- α-Al2O3 (R-3c), Mn on Al's site, charge -1, spin 5/2, about C3 symmetry, nucleus: Mn with 6 O at 1.99 to 2.21 Å, part of the defect and with the most spin: PBEsol on HSE06 geometries (remark: not checked against measurements) ⁵⁵Mn quadrupole coupling constant CQ 30.1 MHz
- anatase titania (I4₁/amd), Mn_Ti defect, charge -2, spin 5/2, about D2d symmetry, nucleus: Mn with 6 O at 2.05 to 2.19 Å, part of the defect and with the most spin: HSE06 hybrid DFT (remark: not checked against measurements) ⁵⁵Mn quadrupole coupling constant CQ 17.4 MHz, EFG asymmetry parameter η 0.00
- MgO (Fm-3m), Mn on Mg's site, charge +2, spin 3/2, about Oh symmetry, nucleus: Mn with 6 O at 1.93 Å, part of the defect and with the most spin: HSE06 hybrid DFT (remark: not checked against measurements) ⁵⁵Mn quadrupole coupling constant CQ 0.00 MHz
- wurtzite gallium(III) nitride, Mn_Ga–Sn_Ga, charge +1, spin 2, about C1 symmetry, nucleus: Mn with 4 N at 1.94 to 2.06 Å, part of the defect and with the most spin: PBEsol on HSE06 geometries (remark: not checked against measurements) ⁵⁵Mn quadrupole coupling constant CQ 53.4 MHz
- diamond cubic silicon, Ga_Si–Mnᵢ, charge +1, spin 5/2, about C3v symmetry, nucleus: Mn with 1 Ga at 2.47 Å and 9 Si at 2.52 to 2.82 Å, part of the defect and with the most spin: r2SCAN on HSE06 geometries (remark: not checked against measurements) ⁵⁵Mn quadrupole coupling constant CQ -12.9 MHz
- 3C-SiC (F-43m), Mn on Si's site, 3C polytype, charge -1, spin 2, about Cs symmetry, nucleus: Mn with 4 C at 2.01 to 2.02 Å, part of the defect and with the most spin: DD-PBE0 on HSE06 geometries (remark: not checked against measurements) ⁵⁵Mn quadrupole coupling constant CQ 25.6 MHz